Calculated properties

Within r²SCAN, the In3Al2P4As(0 1 0) surface (Imm2) (8.1 Å thick layer) is found to have an ionization energy of 5.41 eV.

the Sn4BiTe5(1 1 0) surface (I4/m) (14.1 Å thick layer) was studied in LDA, where its computed VBM–CBM gap equals 0.00 eV.

Within HSE, ZnIr2Te4 (I41/amd) is found to have a computed largest energy gap near the Fermi level of 1.085 eV and a computed gap between the highest occupied and lowest unoccupied levels of 1.085 eV.

Within SevenNet-0 (machine-learned potential), the Y2SiS(1 1 0) surface (I41/amd) (9.9 Å thick layer) is found to have a surface formation energy of 1.27 J/m2.

Within HSE, the (100) surface of In2PAs (Pmn21) (10.6 Å film) is found to have a computed VBM–CBM gap of 1.53 eV.

Re substituting for Al in Ta2AlC MAX phase (P63/mmc) (1 in 8) was studied in HSE, where its density of states within about 0.4 eV of the Fermi energy equals 0.316 states/eV per atom.

Neutral Ca(i) in CaLaAl2Si2 (P-3m1) (24-atom supercell) was studied in r²SCAN, where its largest host-atom relaxation distance equals 0.701 Å.

Within optB88-vdW, the BaO3(0 1 0) surface (Aea2) (10.7 Å thick layer) is found to have an electron affinity (EA) of 2.53 eV.